Computed values

Crystal & Space group & System & Functional & Remark & Result & observed \\
\hline
Al4InSb5 & R3m, rhombohedral & at 3 gigapascals & r2SCAN & doubtful: two programs disagree under PBEsol & conduction-band effective mass 0.31 m₀ & - \\
Sn3HfO8 & Cmmm, orthorhombic & at 1.5 gigapascals & CHGNet 0.3.0 (machine-learned potential) & - & V/N 11 Å3/atom & - \\
GeSb2Se2Te2 & - & freestanding sheet, biaxial strain ε_∥ = +1.5% & PET-OMAD-S (machine-learned potential) & - & energy difference ΔE with respect to the unstrained lattice 2.078 meV per atom; avg. in-plane σ_2D (tension > 0) 1.082 N/m & - \\
W2HfCN2 & P3m1, trigonal & - & r2SCAN & - & V/N 11 Å3/atom & - \\
wurtzite InAs & P63mc & - & PET-OMAD-S+D3(BJ) (machine-learned potential) & - & E_f -0.1 eV/atom & InAs (F-43m): formation enthalpy -58.6 kJ/mol (298 K) \\
PbSi5C6 & P3m1, trigonal & - & GFN1-xTB (tight binding) & - & elastic modulus C13 77.58 GPa; elastic modulus C33 405.2 GPa; elastic modulus C44 94.51 GPa & - \\
TiHfN2Cl2 & Pmm2, orthorhombic & - & r2SCAN & - & calculated bandgap 1.3 eV & - \\
Sn3Zr5Se & P6_3/mcm, hexagonal & +0.8% (0001) biaxial strain & PBEsol & - & V/N 21 Å3/atom & - \\
Ti2ZrHfSi4 & Pmmm, orthorhombic & - & WC & - & electronic density of states near the Fermi level (within about 0.2 eV) 0.553 states/eV per atom & - \\
CoMo & R-3m, rhombohedral & - & LDA & not the ground state; doubtful: it includes the strain energy of another functional's geometry & E_f 0.3 eV/atom & - \\
ScNbSn4 & I422 & - & PET-OMat-S (machine-learned potential) & - & compression modulus 61 GPa & - \\
Ga2ZnRuSc4 & R-3m, rhombohedral & -2.25% [0001] uniaxial strain & PBE & - & electronic density of states near the Fermi level (within about 0.2 eV) 0.480 states/eV per atom & - \\
Ga3PAs2 & Cm, monoclinic & - & GFN1-xTB (tight binding) & - & V/N 23 Å3/atom & - \\
Pb2InSbO6 & P4/mmm & - & PBEsol & - & V/N 14 Å3/atom & - \\
cupric oxide & P4_2/mmc, tetragonal & -4.5% (001) biaxial strain & PBE & doubtful & energy difference ΔE with respect to the unstrained lattice 32.10 meV per atom; mean in-plane normal stress in the tension-positive convention -9.518 GPa & - \\
WFe6Ca4O16 & Fmm2, orthorhombic & - & PBE+U & - & total magnetic moment per atom 0.0 μB per atom & - \\
L12 Ni3Fe & - & uniaxially strained by +1.5% along [001], zero transverse strain & r2SCAN & - & total magnetic moment per atom 1.3 μB per atom & unstrained Ni3Fe (Cu3Au type, Pm-3m): saturation moment per atom 1.2 μB (ordered, approximate) \\
hexagonal FeSe & P63/mmc & - & r2SCAN & - & electronic density of states near the Fermi level (within about 0.2 eV) 1.138 states/eV per atom; spin polarization near E_F -44.98 %; highest spin magnetic moment among all atomic sites 2.886 μ_B & - \\
PbSi4C3Ge2 & P3m1 & - & r2SCAN & - & electronic density of states near the Fermi level (within about 0.2 eV) 0.150 states/eV per atom & - \\
CdTeMoO6 & P-42_1m, tetragonal & +2.4% biaxial strain parallel to (001), zero out-of-plane strain & PBE+D3(BJ) & - & calculated bandgap 3.1 eV & unstrained CdTeMoO6 (tetragonal, P-421m): band gap 3.59 eV \\
Al2GaYN4 & P3m1, trigonal & using the InGaAl2N4 cell parameters & GW (G0W0 from PBE) & - & calculated direct band gap 3.543 eV & - \\
Co2Cs4O5 & C2/c, monoclinic & - & r2SCAN & - & total magnetic moment per atom 0.0 μB per atom & - \\
ReMo & Pm-3m, cubic & - & PBE & doubtful; without LO-TO splitting & highest-frequency Γ mode without LO–TO splitting 65 cm-1 & - \\
tungsten disulfide & - & freestanding sheet & PBEsol & - & electron affinity 3.8 eV & - \\
SnNbTe4 & P3m1, trigonal & using the VSnTe4 cell parameters & LDA & - & electronic density of states near the Fermi level (within about 0.2 eV) 0.813 states/eV per atom & - \\
MoW2Si6 & Immm, orthorhombic & - & PET-OMat-S (machine-learned potential) & - & V/N 14 Å3/atom & - \\
Al3B5N4P4 & Cm, monoclinic & - & optB88-vdW & - & V/N 12 Å3/atom & - \\
Cd3TeS2 & Cmc2_1, orthorhombic & +2.4% [100] uniaxial strain & r2SCAN & - & V/N 29 Å3/atom & - \\
SnMgGe2N4 & Cm & - & MACE-MPA-0+D3(BJ) (machine-learned potential) & - & softest optical mode frequency at q = 0 (negative if unstable) -110.0 cm-1 & - \\
PbSi4C5 & R3m, rhombohedral & - & PBE & - & E_f 0.2 eV/atom & - \\
CuAu-I ordered InGaAs2 & P-4m2 & - & HSE06 & - & calculated bandgap 0.4 eV & Ga0.5In0.5As (alloy, F-43m): band gap 0.75 eV \\
Al4PAs3 & Pmm2 & - & r2SCAN & - & compression modulus 80 GPa & - \\